formula; system; method; remark; result
amorphous SiO2 with 4.1 OH per nm²; "reaction C8H11O2Si* + H2 → C8H12O2Si + H* at a full inhibitor layer of trimethoxy(phenyl)silane (bound by SiPh(OMe)3 + H* → SiC8H11O2* + CH4O; 2.1 per nm²), 1.45 nm² cell"; r2SCAN+rVV10; "one patch of a glass that a learned potential made; the slab has a lower form"; "qB(reacting O, TS) from Bader charge analysis -1.56 e; qB(reacting Si, TS) from Bader charge analysis 3.17 e"
hydroxylated monoclinic ZrO2(-111), with 4.5 bridging OH per nm²; "reaction [C4H10O3P]H* + HfCl4 → [C4H10O3P]HfCl3* + HCl at a full inhibitor layer of butylphosphonic acid (bound by BuPO3H2 + OH* → PC4H10O3* + H2O; 4.5 per nm²), less one molecule per cell,, 1.33 nm² cell"; r2SCAN+rVV10; "an unconfirmed saddle; the reference layer relaxed to a lower form"; "qB(reacting O, TS) from Bader charge analysis -1.45 e; qB(reacting H, TS) from Bader charge analysis 0.48 e; qB(reacting Hf, TS) from Bader charge analysis 2.48 e; qB(reacting Cl, TS) from Bader charge analysis -0.49 e"
amorphous HfO₂ with 6.7 OH/nm²; "reaction Hf(NMe2)4 → HfC8H24N4(H)* (in which the surface's O-H bond parts, with what it took from the surface in brackets; Hf(NMe2)4 = tetrakis(dimethylamido)hafnium) at a full inhibitor layer of (diethylamino)trimethylsilane (bound by SiMe3(NEt2) + H* → SiC3H9* + C4H11N; 2.5 per nm²), less one molecule per cell,, 1.19 nm² supercell"; r2SCAN+rVV10; one patch of a glass that a learned potential made; "qB(reacting O, TS) from Bader charge analysis -1.32 e; qB(reacting H, TS) from Bader charge analysis 0.58 e; qB(reacting N, TS) from Bader charge analysis -1.24 e"
amorphous TiO₂ with 4.1 OH/nm²; "reaction O-[C6H11]* + Ru(EtCp)2 → O-Ru(EtCp)* + [C6H11]EtCp (Ru(EtCp)2 = bis(ethylcyclopentadienyl)ruthenium) at a full inhibitor layer of 3-hexyne (bound by hexyne + H* → C6H11*; 2.7 per nm²), 1.46 nm² supercell"; r2SCAN+rVV10; "an unconfirmed saddle; one patch of a glass that a learned potential made"; "qB(reacting O, TS) from Bader charge analysis -1.18 e; qB(reacting Ru, TS) from Bader charge analysis 0.81 e"